At the PBEsol level, the band of the O-H stretch of hydrogen-bonded OH bonded to Si (the higher in wavenumber of 2 such; one mode per cell) at the reacting site before the step Ta-O-H* + HfCl4 → Ta-O-HfCl3* + HCl (earlier: TaCl5 binds at O-H and loses Cl as HCl, then H2O replaces the grafted group's Cl with OH, releasing HCl (four times)) on α-cristobalite SiO2(101) with 4.9 single silanols per nm² (1.6 nm² cell) (remark: such values missed their lab check in r2SCAN+rVV10) shows a harmonic wavenumber of 3372 cm-1.
According to binary-encounter-Bethe (BEB) theory on Hartree-Fock orbitals with an ωB97M-V threshold, gaseous MgCpPh (name: (cyclopentadienyl)(phenyl)magnesium) (remark: not checked against measurements) has an electron-impact total ionization cross section (TICS) at 10 eV of 0.935 Å², an electron-impact total ionization cross section (TICS) at 12 eV of 2.77 Å², an electron-impact total ionization cross section (TICS) at 15 eV of 5.52 Å², an electron-impact total ionization cross section (TICS) at 20 eV of 10.9 Å², an electron-impact total ionization cross section (TICS) at 30 eV of 18.8 Å² and an electron-impact total ionization cross section (TICS) at 50 eV of 25.1 Å².
At the PBEsol (partly with r2SCAN force constants) + T-matrix and Boltzmann transport level, zinc at an interstitial site (Zn_i) in periclase (magnesium oxide) (neutral, defect concentration 1 × 10²⁰ cm⁻³) (remark: the same calculation in r2SCAN missed its lab check) shows a lattice thermal conductivity κL at 200 K of 39.4 W/m·K, a lattice thermal conductivity κL at 400 K of 24.3 W/m·K and a lattice thermal conductivity κL at 600 K of 17.3 W/m·K.
At the r2SCAN level, a Zn atom (bonded to 4 O; 3.60 Å from the defect) at interstitial H (charge +1; as a hydroxyl; nearest metals Zn at 2.4 Å, Zn at 2.5 Å, In at 2.6 Å, In at 2.7 Å and In at 2.7 Å) in indium zinc oxide (amorphous, 1 In per 3 Zn) (remark: not checked against measurements; a learned potential made the glass; without the cell's charged background, about 0.2 eV higher per unit of positive charge; with the core hole its sign may differ) shows a Zn 1s binding energy shift in the initial-state approximation, relative to the Zn mean in the pristine film of -0.01 eV and an initial-state contribution to the Zn 1s binding energy shift, referenced to the same atom with no defect present of 0.01 eV.
At the r2SCAN+rVV10 level, one Cl atom on free-standing graphene with a single C vacancy whose 3 rim atoms are replaced by N (at the TS for diffusion through the layer) (remark: bonds of the sheet break open) shows a distance from the centre plane of the sheet of 0.76 Å, a Bader effective charge of Cl of 0.34 e, a magnetic moment in the PAW sphere of Cl of 0.00 μ_B, a distance from the guest Cl to the nearest C atom in the sheet of 1.67 Å, a distance from the guest Cl to the nearest N atom in the sheet of 1.67 Å and a maximal single-atom displacement in the host sheet of 1.37 Å.
At the rev-vdW-DF2 level, CCCHCC adsorbed on the O-precovered (4.4 nm⁻²), Al/Co-terminated CoAl(110) surface (0.91 nm² of surface per periodic cell) (remark: the layer rearranges into a lower form than its reference) shows a smallest bond length between C of the adsorbate and Co of the surface of 1.89 Å, a smallest bond length between C of the adsorbate and Al of the surface of 2.37 Å, a largest C-C bond length inside the adsorbate of 1.41 Å and an internal C-H bond length of the adsorbate of 1.09 Å.
At the PBEsol ΔSCF on r2SCAN+rVV10 geometries level, a C atom (bonded to H and 2 C) of intact adsorbed CpH on clean NiSi(010) (Pnma setting, b the shortest axis) (0.89 nm⁻² coverage) (remark: its lab check passed, but had no case like this; the thin slab distorts; the surface is metastable, as it has a lower form) shows an EB(C 1s) (EF = 0, calibrated to one experimental line) of 284.11 eV.
At the r2SCAN-D4//ωB97X-D3(BJ) level, the gas-phase insertion reaction of SiHCl with SiHCl3 giving SiH2ClSiCl3 (remark: the same calculation in ωB97M-V missed its lab check on activation energies) shows a ΔH‡ (298 K, singlet path, vs. separated reactants) of -19.4 kJ/mol.
At the r2SCAN molecular dynamics level, one impact of a neutral 25 eV Ar atom on rearranged form of bare monoclinic HfO2(001) (incident along the normal, aimed at a point 0.1 Å from the highest Hf atom, on a line that passes 1.72 Å from O at the top and 0.10 Å from Hf 0.9 Å below the top, slab at 0 K, depths below the host's highest atom, negative above it) (remark: one trajectory, not a mean) shows a slab kinetic energy at 39.9 fs of 11.07 eV, a slab kinetic energy at 48.6 fs of 9.22 eV, a slab kinetic energy at 57.1 fs of 7.04 eV, a slab kinetic energy at 65.6 fs of 5.80 eV, a slab kinetic energy at 107.8 fs of 5.22 eV and a slab kinetic energy at 275.8 fs of 6.52 eV.
According to LAK on r2SCAN geometries, an In atom (with a share of the trapped electrons; neighbours O at 2.08, 2.15, 2.32, 2.33 and 2.47 Å; nearest metal In at 3.04 Å; 1.84 Å from the defect) at an O vacancy with one H 2.3 Å away (charge -1; as H on metal; the missing O was bonded to 2 In and 1 Zn; the metals nearest to the vacant site are In at 1.6 Å, In at 1.8 Å, Zn at 2.3 Å, Zn at 2.8 Å and Zn at 3.3 Å) in amorphous oxide with a metal composition of In:Ga:Zn = 2:1:2 (remark: such values missed their lab check, which had only other elements; a learned potential made the glass; metals trap two of the electrons, and in HSE06 such forms are almost never as stable as charge +1) has a nuclear quadrupole interaction constant C_Q(¹¹⁵In) of -295 MHz and a ηQ of 0.46.
According to LAK ΔSCF on r2SCAN geometries, a Hf atom (bonded to 6 O at 2.04 to 2.23 Å; 2.1 Å from the defect's centre; 3.2 Å into the monoclinic HfO2(010) from the electrode's outer plane) at an O vacancy (4.4 Å into the monoclinic HfO2(010) from the electrode's outer plane) in a stack of monoclinic HfO2(010) sandwiched between Mo(110) electrodes with 5.6 additional O atoms/nm² (remark: atoms' shifts narrowly missed their lab check; one small model of the interface; the oxide's binding energies are probably too high) has a Hf 4f binding-energy shift from gaseous HfF4 (Fermi-level reference for the solid, vacuum-level reference for the gas) of -9.22 eV.
According to PBEsol ΔSCF on r2SCAN+rVV10 geometries, a Ti atom (bonded to 4 I, and to Co and 3 Si of the surface) of intact adsorbed TiI4 on adsorbate-free CoSi2(111) cut to expose an intact Si-Co-Si sandwich layer (0.91 nm⁻² coverage) (remark: its lab check passed, but had no case like this; partly dissociated, with a bond stretched by over 18%; its calibration, in a metal, may not carry over; at best metastable, as a reacted form is lower; less sure for a transition metal in a compound) has an EB(Ti 2p3/2) (EF = 0, calibrated to one experimental line) of 454.77 eV.
According to r2SCAN+rVV10, Al:Hf0.25Zr0.75O2 in the antipolar Pbca phase, 12.5 cation% Al, with compensating V_O on 3.12% of O sites (fully relaxed Zr21Hf7Al4O62 supercell, one special quasi-random structure) has an effective coordination number (ECN) of Al of 5.1, a d_mean(Al), bond length of 1.900 Å, an effective coordination number (ECN) of Zr of 6.6, a d_mean(Zr), bond length of 2.146 Å, an effective coordination number (ECN) of Hf of 6.6 and a d_mean(Hf), bond length of 2.113 Å.
According to transition-state theory on HSE06-D3(BJ)//r2SCAN+rVV10, the etch step (*N)SiF3 + HF(g) + HF(g) → *NH + HF(g) + SiF4(g) (HF breaking the last Si-N back bond, with a second HF as the proton's relay; once the site has reacted with 2 HF) on Si3N4 (amorphous, surface F: 4.3 nm⁻², surface NH: 4.3 nm⁻²) (reacting Si initially has nearest neighbors F at 1.57, 1.57 and 1.58 Å and N at 1.68 Å and loses its bond to the one at 1.68 Å, 1.16 nm² cell) (remark: r2SCAN+rVV10 missed its lab check on barriers; a higher saddle may lie on the way; a proton is already shared or passed in the adsorbed state; its edge-sharing tetrahedra may be unusually reactive; one patch of a glass that a learned potential made; one site of one small amorphous model; the reference surface relaxed to a lower form; the surface is metastable, as it has a lower form) has a log10 of the forward rate constant (s⁻¹) at 25 °C, starting from the adsorbed reactant of -11.6, a log10 of the forward rate constant (s⁻¹) at 250 °C, starting from the adsorbed reactant of -1.4 and a log10 of the forward rate constant (s⁻¹) at 600 °C, starting from the adsorbed reactant of 4.1.
At the optB88-vdW//rev-vdW-DF2 level, the reaction Ni(dmap)* → Ni(CH3N(CH3)CH2C(CH3)O)* + H* on Al-terminated Ni2Al3(10-11) (dmap: 1-dimethylamino-2-propoxide) (remark: this method puts whole depositions too far uphill) shows a reaction energy for separately adsorbed reactants and products of 0.37 eV.
According to r2SCAN, Br migration by the interstitial mechanism in ZrSiO4 (I41/amd) (path: the lowest for long-range travel along one line, charge +1) (remark: not checked against measurements) has an activation barrier for hopping of 0.31 eV.